Computed values

## atomic H adsorbed on Ru(0001), with a full layer of H in fcc hollows, coverage of 0.99 nm⁻²
rev-vdW-DF2 results
shortest H-Ru bond length between adsorbate and surface: 1.61 angstrom

## OH-terminated amorphous SiO2 (4.1 OH nm⁻²), etch step (*O)3SiF + SF4(g) → (*O)2SiF2 + *OSF3 (SF4 breaking the Si-O back bond), at the silicon atom that originally has one 1.58 Å Si-F bond and 1.60, 1.61 and 1.63 Å Si-O bonds, losing the 1.60 Å bond, 1.45 nm² per cell
RPBE//r²SCAN+rVV10 results
remark: not checked against measurements; one patch of a glass that a learned potential made; one site of one small amorphous model; the reference surface relaxed to a lower form; the surface is metastable, as it has a lower form
adsorption energy E_ads before reaction (negative = exothermic): 0.07 eV
energy change on forming the product from the separated reactants: 1.18 eV

## gaseous WCl5(SMe2), name: pentachloro(dimethyl sulfide)tungsten
ωB97M-V//ωB97X-D3(BJ) results
remark: not checked against measurements
electron affinity at the fixed neutral geometry: 3.14 eV

## Cu in Fm-3m, Hf on Cu's site
optB86b-vdW on r²SCAN geometries results
remark: not checked against measurements
solution energy of Hf relative to bulk Hf: 0.24 eV

## orthorhombic La1 Nb2 O7 Rb2 in Cmcm, crystal structure from r²SCAN, lattice constants ordered c < b < a
r²SCAN with spin–orbit coupling results
G/A (ballistic) across (001): 0.199 ×10¹⁵ S/m²
G/A (ballistic) across (100): 0.00157 ×10¹⁵ S/m²
G/A (ballistic) across (010): 0.192 ×10¹⁵ S/m²
G/A (ballistic) across (110): 0.186 ×10¹⁵ S/m²
G/A (ballistic) across (101): 0.193 ×10¹⁵ S/m²
G/A (ballistic) across (011): 0.191 ×10¹⁵ S/m²

## interfacial F in the Rh(111)/Ta-TaN(0001) coincidence interface (Ta-terminated TaN, WC structure type), solute coverage 1 atom per 1.00 nm², 16:13 coincidence cell, 13.9° rotation, TaN strained 1.5% and 1.5%
r²SCAN results
remark: this method missed its lab check; an idealized interface, with no sites tried inside the TaN; the host has moments that may be an artifact; the conductor would break within itself first
ΔW_sep per solute atom (Rice-Wang), solute on the TaN fracture surface, negative for embrittlement: -3.20 eV
areal change in work of separation caused by the solute (negative if embrittling), solute on the TaN fracture surface: -0.51 J m-2

## normal spinel MgAl2O4, Ba-on-Mg substitution
DD-RSH-CAM results
shortest Ba–O separation, defect charge +4: 2.29 angstrom
barium displacement from the lattice site in the +4 charge state: 0.91 angstrom
shortest Ba–O separation, defect charge +3: 2.31 angstrom
barium displacement from the lattice site in the +3 charge state: 0.88 angstrom
shortest Ba–O separation, defect charge +2: 2.33 angstrom
barium displacement from the lattice site in the +2 charge state: 0.55 angstrom

## reaction Ir(EtCp)(chd)* → Ir(chd)* + (EtCp)* on Ir(111) precovered with 1.2 (EtCp) per nm², 1.61 nm² cell, chd: 1,3-cyclohexadiene
RPBE//rev-vdW-DF2 results
remark: any barrier to entering the layer is left out; DFT didn't follow the whole path; the saddle is mainly another motion than the bond's breaking
energy of the activated complex relative to the reactant in the gas phase: 2.51 eV

## BHBr2/W(110)
rev-vdW-DF2 results
remark: this method missed its lab check on binding energies; some starts fell apart, so it may be short-lived
harmonic ΔG_ads at 200 °C, 10 Pa: -1.52 eV
harmonic ΔG_ads at 300 °C, 10 Pa: -1.25 eV
harmonic ΔG_ads at 400 °C, 10 Pa: -0.99 eV

## indium zinc oxide (amorphous, 2 In per 1 Zn), In atom (bonded to 6 O; to 5 O without the defect; 2.10 Å from the defect) at an O vacancy (charge +2; the missing O was bonded to 3 In and 1 Zn; nearest metals Zn at 1.9 Å, In at 2.1 Å, In at 2.4 Å, In at 2.9 Å and In at 3.3 Å)
LAK on r²SCAN geometries results
remark: such values missed their lab check, which had only other elements; a learned potential made the glass; includes a lasting rearrangement of the glass
nuclear quadrupole interaction constant C_Q(¹¹⁵In): -56 MHz

## the aqueous half-reaction [Ni(H2O)6]³⁺ + e⁻ ⇌ [Ni(H2O)6]²⁺
ωB97M-V/SMD//B3LYP-D4 with 12 explicit outer waters results
remark: the method's mean absolute error on like measurements is 0.19 V
standard-state reduction potential referenced to SHE: 2.82 V

## bare copper(111) versus amorphous SiO2, OH coverage 4.1 nm⁻², initial uptake of tetraisopropoxohafnium after the inhibitor (dimethylamino)trimethylsilane (100 Pa; a layer with a one-molecule gap in each cell wherever it stays), precursor gas at 10 Pa
transition-state theory on optB88-vdW//r²SCAN+rVV10 (no better than guessing on published processes) results
remark: r2SCAN+rVV10 missed its lab check on sticking probabilities; first steps on ideal surfaces, not a film's selectivity; one patch of a glass that a learned potential made; the limits are for a further step that takes 1 s or no time; the slab has a lower form; this approach missed its lab check on selectivity; uptake on Cu(111) may be too high; uptake on SiO2 is rough
lower limit of log10 of the uptake-rate ratio Cu(111)/SiO2 at 250 °C: -1.0
upper bound of log_10(r_Cu(111)/r_SiO2), r = uptake rate, at 250 °C: 0.0

## rhombohedral Ga1 In1 O4 Zn1 in R3m, La-on-Ga substitution, ordered supercell, charge state 0, isotropic average
HSE06 (partly with r²SCAN force constants) + T-matrix and Boltzmann transport results
remark: the same calculation in r2SCAN missed its lab check; the real, disordered material conducts heat much less well
phonon thermal conductivity at 300 K and a defect density of 1 × 10¹⁷ cm⁻³: 25.4 W/(m K)
κ_lat(300 K) at a defect concentration of 1×10¹⁸ cm⁻³: 25.2 W/(m K)
300 K lattice thermal conductivity at a defect density of 1E19 cm-3: 23.9 W/(m K)
κph (T = 300 K, N_def = 1 × 10²⁰ cm⁻³): 19.1 W/(m K)
lattice thermal conductivity κL (300 K, 1e21 defects/cm³): 11.2 W/(m K)

## reaction Nb(CH3NCH2)(N(CH3)2)* → Nb(N(CH3)2)* + CH3NCH2* on Si-terminated NbSi2(10-12)
rev-vdW-DF2 results
remark: this method missed its lab check; the saddle has no imaginary mode on a rigid slab
reaction barrier measured from the adsorbed reactant: 1.19 eV

## orthorhombic Ba1 Pd1 in Cmcm, a < c < b
r²SCAN + Boltzmann transport with electron-phonon scattering results
remark: this method missed its lab check; may not be converged
ρa(295 K), phonon-limited: 52.6 μΩ·cm
ρph along the b axis at 295 K: 46.3 μΩ·cm
c-axis phonon-limited resistivity at 295 K: 24.1 μΩ·cm
phonon-limited resistivity 3/Tr(σ) at 295 K: 36.6 μΩ·cm
electron mean free path λ at 295 K, from the ρλ product and the phonon-limited resistivity: 25.5 nm

## aqueous-phase reaction Sb(OH)3 + H2O → Sb(OH)4⁻ + H⁺
ωB97M-V/SMD//B3LYP-D4 with 12 explicit outer waters results
remark: this method missed its lab check; the method's mean absolute error on like measurements is 1.6 log units
−log Ka at 25 °C: 12.2
standard Gibbs energy of reaction (ΔrG°) at 25 °C: 69.7 kJ/mol

## P21/c monoclinic phase of ZrO2 with Y dopants at 6.25% of cation sites and charge-neutralizing O vacancies at 1.56% of sites, εxx = εyy = +1% referred to the polar phase's (001) plane, this phase's own lowest-energy orientation, one SQS realization, Zr30Y2O63
r²SCAN results
remark: not checked against measurements
energy relative to the polar o-phase (Pca2_1) film: -37.0 meV per formula unit

## polar orthorhombic (Pca21) ZrO2 with Ca on 3.12% of the cation sites and compensating vacancies on 1.56% of the O sites, 0 GPa, Zr31CaO63 quasirandom supercell, single configuration
LDA results
remark: not checked against measurements
mean optical dielectric constant: 5.42

## V_O defect in amorphous In-Ga-Zn oxide, In/Ga/Zn = 1/1/4, mean over 3 sites with 1 In + 1 Ga + 1 Zn around the O site, Fermi level at the conduction band minimum, against ½O2
HSE06 results
remark: a learned potential made the glass; not checked against measurements
charged-state formation energy (q = +2): 3.44 eV

## a-Si3N4 with 4.3 NH2/nm² and 4.3 NH/nm², reaction RuO4 → RuO4* (in which the surface's Si-N bond parts) at a full inhibitor layer of benzotriazole (bound by benzotriazole + NH2* → C6H4N3* + NH3; 3.4 per nm²), less one molecule per cell,, 1.16 nm² supercell, gas pressure 10 Pa
transition-state theory on optB88-vdW//r²SCAN+rVV10 results
remark: not checked against measurements; from a constrained structure, not a true saddle; its edge-sharing tetrahedra may be unusually reactive; one patch of a glass that a learned potential made; the final products' energy is unknown; the slab has a lower form; with estimated vibrations
log10 of the net rate per site in s⁻¹ at 150 °C, for this reaction in the absence of competing ones: -45.9
log10 of the net rate per site in s⁻¹ at 250 °C, for this reaction in the absence of competing ones: -36.9
log10 of the net rate per site in s⁻¹ at 350 °C, for this reaction in the absence of competing ones: -30.8

## gas-phase dissociation Ti(CH2SiMe3)Cl3⁺ → TiCl3 + CH2SiMe3⁺ (rearranged)
ωB97M-V//ωB97X-D3(BJ) results
remark: not checked against measurements; the ion is at best metastable
energy of dissociation at 0 K: -0.60 eV

## gas-phase dissociative electron attachment e⁻ + PH(iPr) → P(iPr)⁻ + H
B2GP-PLYP-D3(BJ)//ωB97X-D3(BJ) results
remark: not checked against measurements
reaction threshold energy from thermochemistry at 0 K: 2.44 eV

## sinoite (Si2N2O), Cu-on-Si substitution, charge 0, spin 3/2, about C1 symmetry, nucleus: N with 2 Si at 1.71 Å and 1 Cu at 1.88 Å, 1.88 Å from the atom with the most spin
HSE06 results
net p-electron spin within the atom's projector augmented-wave sphere: 0.305 electrons

## gaseous Ga(iPr), name: isopropylgallium
binary-encounter-Bethe (BEB) theory on Hartree-Fock orbitals with an ωB97M-V threshold results
remark: not checked against measurements
k_ion (Maxwellian electrons, kBT = 2 eV): 8.9e-16 m³/s
k_ion (Maxwellian electrons, kBT = 3 eV): 4.6e-15 m³/s
k_ion (Maxwellian electrons, kBT = 5 eV): 2.2e-14 m³/s
k_ion (Maxwellian electrons, kBT = 10 eV): 9.4e-14 m³/s

## gaseous InF2I⁺, doublet, cation of: difluoroiodoindium
ωB97X-D3(BJ) results
harmonic vibrational wavenumber (mode 1 of 6, in increasing order): 51 cm-1
harmonic vibrational wavenumber (mode 2 of 6, in increasing order): 118 cm-1
harmonic vibrational wavenumber (mode 3 of 6, in increasing order): 122 cm-1
harmonic vibrational wavenumber (mode 4 of 6, in increasing order): 166 cm-1
harmonic vibrational wavenumber (mode 5 of 6, in increasing order): 635 cm-1
harmonic vibrational wavenumber (mode 6 of 6, in increasing order): 721 cm-1

## lithium- and niobium-codoped wurtzite GaN, with 12.5% and 12.5% of cation sites occupied, respectively, 0 GPa, Ga36Li6Nb6N48 quasirandom supercell, single configuration
r²SCAN results
remark: not checked against measurements; the gap is narrow, which makes responses unsure
open-circuit longitudinal sound velocity along the c axis: 6.36 km s⁻¹

## amorphous WO3 with an OH density of 4.1 nm⁻², as a model of native W oxide, reaction O-H* + MoO2Cl2 → O-MoO2Cl* + HCl at a full inhibitor layer of bis(dimethylamino)dimethylsilane (bound by SiMe2(NMe2)2 + 2 H* → SiC4H13N* + C2H7N; 2.0 per nm²), less one molecule per cell,, 1.46 nm² supercell, gas pressure 10 Pa
transition-state theory on HSE06-D3(BJ)//r²SCAN+rVV10 results
remark: not checked against measurements; from a constrained structure, not a true saddle; one patch of a glass that a learned potential made; with estimated vibrations
Arrhenius activation energy of the surface reaction starting from the adsorbed state at 400 °C: 0.46 eV
base-10 logarithm of the unimolecular rate constant from the adsorbed state in s⁻¹ at 400 °C: 9.8
log10 of the reverse rate constant in s⁻¹ at 400 °C: 10.3
lg of the reactive collision probability at the surface at 400 °C: 0.0

## HfI4 adsorbed on hydroxylated m-ZrO2(-111), 4.5 bridging OH nm⁻², molecularly adsorbed at 0.75 per nm²
rev-vdW-DF2//r²SCAN+rVV10 results
remark: not checked against measurements; a bond of the surface opens
Ead (negative values indicate attraction to the surface): -2.76 eV

## gaseous AsH(OH)⁺, singlet, cation of: hydrido(hydroxo)arsenic
ωB97X-D3(BJ) results
harmonic vibrational wavenumber (mode 1 of 6, in increasing order): 779 cm-1
harmonic vibrational wavenumber (mode 2 of 6, in increasing order): 838 cm-1
harmonic vibrational wavenumber (mode 3 of 6, in increasing order): 887 cm-1
harmonic vibrational wavenumber (mode 4 of 6, in increasing order): 1030 cm-1
harmonic vibrational wavenumber (mode 5 of 6, in increasing order): 2270 cm-1
harmonic vibrational wavenumber (mode 6 of 6, in increasing order): 3734 cm-1

## freestanding (211)-oriented antipolar Pbca HfO2 thin film with a thickness of 5 cation layers, indices based on a 10.0 × 5.2 × 5.0 Å unit cell, +3% in-plane biaxial strain, no adsorbates
one-shot HSE06 on r²SCAN+rVV10 orbitals and geometries results
remark: not checked against measurements; the k-mesh can miss a band edge
ionisation energy on the higher-vacuum-level side: 7.72 eV
ionisation potential referenced to the lower of the two faces' vacuum levels: 7.01 eV
electron affinity (EA) at the higher-vacuum-level face: 2.55 eV
EA (lower-vacuum-level face): 1.84 eV
calculated energy band gap (counting any surface states): 5.17 eV

## gas-phase dissociation GaMe(CF3) → Ga(CF3) + CH3
CCSD(T)//ωB97X-D3(BJ) results
remark: not checked against measurements
BDE(0 K): 1.26 eV

## IrSi in Pnma, free-standing 0.74 nm diameter [010] nanowire, 10 atoms per repeat, as Ir5Si5
r²SCAN results
remark: not checked against measurements; magnetic here, unlike the bulk, perhaps spuriously
energy ΔE above the bulk crystalline phase (T = 0 K): 1.252 eV per atom
excess energy per unit nominal surface area at 0 K: 2.63 J m-2